Boltzmann equation in r2SCAN predicts that Pd$_{6}$Ag$_{3}$Sn in No. 12 (temperature: 300) (remark: without scattering by electrons; metallic, and in good metals electrons carry most of the heat; the lattice part leaves out scattering by electrons, so may be too high) has an average lattice thermal conductivity at 300 K (r2SCAN) of 3.86 W m⁻¹ K⁻¹, a smallest eigenvalue of the κ$_{L}$ tensor at 300 K (r2SCAN-BTE) of 3.55 W m⁻¹ K⁻¹ and an anisotropy factor κ$_{lat}$(max)/κ$_{lat}$(min) at T = 300 K from the BTE with the r2SCAN meta-GGA of 1.24.
Boltzmann equation in r2SCAN gives cubic zinc monoselenide (temperature: 300) an average lattice thermal conductivity at 300 K (r2SCAN) of 19.7 W m⁻¹ K⁻¹, a smallest eigenvalue of the κ$_{L}$ tensor at 300 K (r2SCAN-BTE) of 19.66 W m⁻¹ K⁻¹, an anisotropy factor κ$_{lat}$(max)/κ$_{lat}$(min) at T = 300 K from the BTE with the r2SCAN meta-GGA of 1.00, an average phonon broadening relative to mode frequency at 300 K from the BTE with the r2SCAN functional of 0.96 % and a ratio of coherence conductivity κ$_{c}$ to total lattice thermal conductivity κ$_{L}$ at 300 K (BTE with the r2SCAN functional) of 0.89 %. When it is measured, the thermal conductivity is 18 W/(m K) (cubic, single crystal).
Boltzmann equation in r2SCAN gives Mg$_{3}$SeS$_{2}$ in No. 164 (temperature: 300) an average lattice thermal conductivity at 300 K (r2SCAN) of 5.7 W m⁻¹ K⁻¹, a smallest eigenvalue of the κ$_{L}$ tensor at 300 K (r2SCAN-BTE) of 5.14 W m⁻¹ K⁻¹, an anisotropy factor κ$_{lat}$(max)/κ$_{lat}$(min) at T = 300 K from the BTE with the r2SCAN meta-GGA of 1.17, an average phonon broadening relative to mode frequency at 300 K from the BTE with the r2SCAN functional of 1.90 % and a ratio of coherence conductivity κ$_{c}$ to total lattice thermal conductivity κ$_{L}$ at 300 K (BTE with the r2SCAN functional) of 5.00 %.
Boltzmann equation in r2SCAN predicts that Na$_{3}$AgS$_{2}$ in No. 167 (temperature: 300) has an average lattice thermal conductivity at 300 K (r2SCAN) of 1.9 W m⁻¹ K⁻¹, a smallest eigenvalue of the κ$_{L}$ tensor at 300 K (r2SCAN-BTE) of 1.40 W m⁻¹ K⁻¹, an anisotropy factor κ$_{lat}$(max)/κ$_{lat}$(min) at T = 300 K from the BTE with the r2SCAN meta-GGA of 1.96, an average phonon broadening relative to mode frequency at 300 K from the BTE with the r2SCAN functional of 3.93 % and a ratio of coherence conductivity κ$_{c}$ to total lattice thermal conductivity κ$_{L}$ at 300 K (BTE with the r2SCAN functional) of 12.35 %.
Boltzmann equation in r2SCAN predicts that malanite (CuPt$_{2}$S$_{4}$) (temperature: 300) (remark: without scattering by electrons; metallic, and in good metals electrons carry most of the heat; the lattice part leaves out scattering by electrons, so may be too high) has an average lattice thermal conductivity at 300 K (r2SCAN) of 8.7 W m⁻¹ K⁻¹, a smallest eigenvalue of the κ$_{L}$ tensor at 300 K (r2SCAN-BTE) of 8.70 W m⁻¹ K⁻¹ and an anisotropy factor κ$_{lat}$(max)/κ$_{lat}$(min) at T = 300 K from the BTE with the r2SCAN meta-GGA of 1.00.
Boltzmann equation in r2SCAN predicts that CdGa$_{4}$As$_{4}$Se in No. 160 (temperature: 300) has an average lattice thermal conductivity at 300 K (r2SCAN) of 11.59 W m⁻¹ K⁻¹, a smallest eigenvalue of the κ$_{L}$ tensor at 300 K (r2SCAN-BTE) of 6.04 W m⁻¹ K⁻¹, an anisotropy factor κ$_{lat}$(max)/κ$_{lat}$(min) at T = 300 K from the BTE with the r2SCAN meta-GGA of 2.38, an average phonon broadening relative to mode frequency at 300 K from the BTE with the r2SCAN functional of 0.82 % and a ratio of coherence conductivity κ$_{c}$ to total lattice thermal conductivity κ$_{L}$ at 300 K (BTE with the r2SCAN functional) of 1.20 %.
Boltzmann equation in r2SCAN gives La$_{3}$YO$_{6}$ in No. 206 (temperature: 300) an average lattice thermal conductivity at 300 K (r2SCAN) of 6.44 W m⁻¹ K⁻¹, a smallest eigenvalue of the κ$_{L}$ tensor at 300 K (r2SCAN-BTE) of 6.44 W m⁻¹ K⁻¹, an anisotropy factor κ$_{lat}$(max)/κ$_{lat}$(min) at T = 300 K from the BTE with the r2SCAN meta-GGA of 1.00, an average phonon broadening relative to mode frequency at 300 K from the BTE with the r2SCAN functional of 2.12 % and a ratio of coherence conductivity κ$_{c}$ to total lattice thermal conductivity κ$_{L}$ at 300 K (BTE with the r2SCAN functional) of 9.40 %.
Boltzmann equation in r2SCAN gives CuMg$_{2}$GaS$_{4}$ in No. 31 (temperature: 300) an average lattice thermal conductivity at 300 K (r2SCAN) of 5.55 W m⁻¹ K⁻¹, a smallest eigenvalue of the κ$_{L}$ tensor at 300 K (r2SCAN-BTE) of 5.06 W m⁻¹ K⁻¹, an anisotropy factor κ$_{lat}$(max)/κ$_{lat}$(min) at T = 300 K from the BTE with the r2SCAN meta-GGA of 1.15, an average phonon broadening relative to mode frequency at 300 K from the BTE with the r2SCAN functional of 2.22 % and a ratio of coherence conductivity κ$_{c}$ to total lattice thermal conductivity κ$_{L}$ at 300 K (BTE with the r2SCAN functional) of 3.63 %.